DFT results

formula	space group	case	theory	result
Zn$_{3}$Cd$_{4}$S$_{5}$Te$_{2}$	R3m, No. 160	biaxial ε$_{∥}$ = -0.5%, (0001) plane	PBEsol	energy difference ΔE with respect to the unstrained lattice 0.361 meV per atom; average in-plane stress (σ$_{xx}$ + σ$_{yy}$)/2 (tensile > 0) -0.473 GPa
YAlN2	P3m1	-1.5% uniaxial strain along [1-100]	PET-OMat-S (machine-learned potential)	energy difference ΔE with respect to the unstrained lattice 1.049 meV per atom; applied uniaxial stress (σ > 0 for tension) -1.537 GPa
bismuth dioxide	C2/c, No. 15	+3% uniaxial strain parallel to [001]	PET-MAD-S 1.6 (machine-learned potential)	energy difference ΔE with respect to the unstrained lattice 3.855 meV per atom; applied uniaxial stress (σ > 0 for tension) 2.720 GPa
Pt$_{3}$Ti$_{2}$ZrSi$_{3}$	P3m1, No. 156	biaxial ε$_{∥}$ = -2%, (0001) plane	PET-OMat-S (machine-learned potential)	energy difference ΔE with respect to the unstrained lattice 13.27 meV per atom; average in-plane stress (σ$_{xx}$ + σ$_{yy}$)/2 (tensile > 0) -6.067 GPa
InSc$_{2}$YN$_{4}$	P4mm, No. 99	biaxial ε$_{∥}$ = +0.75%, (001) plane	MS0	energy difference ΔE with respect to the unstrained lattice -0.101 meV per atom; average in-plane stress (σ$_{xx}$ + σ$_{yy}$)/2 (tensile > 0) 2.393 GPa
tungsten trioxide	P2$_{1}$/c, No. 14	+1.2% shear, axes [001] and [010]	PBEsol	energy difference ΔE with respect to the unstrained lattice 0.145 meV per atom; τ 0.534 GPa
Ga2Al2BP5	R3m	+1% biaxial strain in the (10-10) plane	r²SCAN	energy difference ΔE with respect to the unstrained lattice 2.391 meV per atom; average in-plane stress (σ$_{xx}$ + σ$_{yy}$)/2 (tensile > 0) 2.026 GPa
InBN$_{2}$	P$\bar{4}$m2, No. 115	-1.5% uniaxial strain parallel to [001]	SevenNet-l3i5+D3(BJ) (machine-learned potential)	energy difference ΔE with respect to the unstrained lattice 1.847 meV per atom; applied uniaxial stress (σ > 0 for tension) -3.836 GPa